An In atom (with a share of the trapped electrons; neighbours O at 2.08, 2.10 and 2.20 Å; nearest metal Zn at 2.64 Å; 3.13 Å from the defect) at interstitial H (charge -1; as a hydroxyl; nearest metals Ga at 2.4 Å, Ga at 2.5 Å, In at 2.6 Å, Zn at 3.0 Å and In at 3.1 Å) in amorphous indium gallium zinc oxide with an atomic ratio of In:Ga:Zn = 5:1:3 was studied in r2SCAN meta-GGA (remark: not checked against measurements; a learned potential made the glass; it may ionize in a larger cell; metals trap two of the electrons, and in HSE06 such forms are almost never as stable as charge +1; includes a lasting rearrangement of the glass; without the cell's charged background, about 0.2 eV higher per unit of positive charge; with the core hole its sign may differ), where its In 1s BE shift (initial state only) vs. mean In BE of the defect-free film equals 0.01 eV and its ΔEB(In 1s, initial state) with respect to the same site in the defect-free cell equals 0.09 eV.

Within RPBE on rescaled r2SCAN geometries, (111) cleavage through a layer of interstitial H in Cu (space group Fm-3m, No. 225) (H coverage 4.52 atoms nm⁻² or 1 per 4 primitive 1×1 cells, no net cell charge, cleavage through a 2.06 Å interlayer gap) is found to have an E_seg per H atom (bulk → relaxed cleavage surface, negative values weaken cohesion) of -0.67 eV and a change in relaxed work of separation ΔW_sep/W_sep,0 relative to the pure crystal of -20.5 %.

A W_Si center in Si (each chemical potential set to the energy per atom of the pure element) was studied in rev-vdW-DF2 with HSE06 band edges (remark: not checked against measurements), where its formation energy with the Fermi level at midgap equals 3.80 eV and its ground-state defect charge for EF − EV = Eg/2 equals 0.00 e.

Within HSE06 ΔSCF on r2SCAN+rVV10 geometries, an O atom (in Cl2H2MoO2; bonded to H and Mo; one of 2 alike) of the adsorbed product of the step O-MoCl3(OH)* + H2O → O-MoCl2(OH)2* + HCl (earlier: MoCl5 binds at O-H and loses Cl as HCl, then H2O replaces the grafted group's Cl with OH, releasing HCl) on silanol-terminated SiO2 (α-cristobalite, (101) face) with 4.9 single ≡Si–OH sites per nm² (surface coverage 0.61 nm⁻²) (remark: its lab check passed, but had no case like this; the product may have lower forms) is found to have an O 1s core ionization energy (relative to the vacuum level of the surface with no adsorbate, calibrated using one experimental peak) of 537.73 eV and an O 1s binding energy shift relative to the substrate peak of -0.22 eV.

Within rev-vdW-DF2, solid Rh(C5H7O3)3 (C5H7O3 has SMILES COC(=O)C=C(C)[O-]) (molecular crystal, space group P-1, Z = 2 in the primitive cell, hypothetical structure based on the Al analogue) (remark: this method missed its lab check on differences between like compounds; this functional's sublimation energies depend on the pseudopotentials) is found to have a static sublimation energy without vibrational contributions of 140.8 kJ mol⁻¹, a subl. enthalpy (298 K, ΔE_static − 2RT approximation) of 135.8 kJ mol⁻¹, an E_coh (relative to isolated molecules at the in-crystal geometry) of 150.1 kJ mol⁻¹ and a conformational energy change from the in-crystal to the relaxed gas-phase geometry of -9.3 kJ mol⁻¹.

Within CCSD(T)//ωB97X-D3(BJ), the gas-phase dissociative ionization e⁻ + MoO2FCl → MoO2F⁺ + Cl + 2 e⁻ (remark: not checked against measurements; some of this molecule's thresholds have a large triples correction) is found to have a thermodynamic threshold energy at 0 K of 13.75 eV.

Within rev-vdW-DF2//r2SCAN+rVV10, a neutral Ga atom on Si's site in clean Si(001)-2x1, Ge top layer (A = 2.36 nm² per surface cell) (remark: r2SCAN+rVV10 missed its lab check; may include the trapping of the dopant's carrier) is found to have an E_seg(9→2), negative = favourable of -0.32 eV, an energy change on moving the atom from the ninth to the third layer, between dimer rows of -0.24 eV, a ΔE_seg (L9 → L3, sub-dimer-row site), <0 favourable of -0.31 eV, a segregation energy from layer 9 to layer 4 (between dimer rows), negative if favorable of -0.17 eV, a segregation energy from layer 9 to layer 4 (beneath a dimer row), negative if favorable of -0.06 eV and a segregation energy from the ninth to the sixth atomic layer, negative if favourable of -0.04 eV.

gaseous CF3CHFCHF2 (name: 1,1,1,2,3,3-hexafluoropropane) was studied in r2SCAN-D4//ωB97X-D3(BJ) (remark: not checked against measurements), where its adiabatic electron affinity (AEA) with a strongly stretched anion geometry equals 0.34 eV and its negative-ion vertical detachment energy (ion considerably stretched) equals 3.18 eV.

Within HSE06 on r2SCAN geometries, an O atom (bonded to 1 In, 2 Ga and 1 Zn; to 1 In, 1 Ga and 1 Zn without the defect; 2.48 Å from the defect) at an O vacancy holding two H (charge 0; as two H on metals; the missing O was bonded to 3 Ga; nearest metals Ga at 1.6 Å, Ga at 2.1 Å, Ga at 2.8 Å, Ga at 2.9 Å and Zn at 3.3 Å) in a-InGaZnO4 (cooling rate 3 K/ps) (remark: such values missed their lab check; a learned potential made the glass; includes a lasting rearrangement of the glass) is found to have a ¹⁷O QCC (C_Q) of 3.88 MHz.

the gas-phase dissociation Ta(OMe)4⁻ → Ta(OMe)3⁻ + OCH3 was studied in ωB97M-V//ωB97X-D3(BJ) (remark: not checked against measurements), where its energy change on dissociation at 0 K equals 4.89 eV.

Ru in place of one Mo atom 4.6 Å below the Mo(100) surface was studied in rev-vdW-DF2 (remark: this method missed its lab check on pure metals), where its formation energy of substitutional Ru on the Mo site (referenced to the elemental solids) equals 0.40 eV.

a freestanding Hf0.5Zr0.5O2 membrane with (-111) faces and 5 cation layers, derived from the monoclinic P21/c polymorph (cations ordered in alternating Hf and Zr planes, 4 H2O per surface, in-plane cell area 44 Å²) was studied in LDA on r2SCAN+rVV10 geometries (remark: not checked against measurements; some molecules are loosely bound and turn easily; sensitive to the arrangement of H), where its unsigned vacuum potential jump ΔV_vac between opposite faces equals 0.03 eV.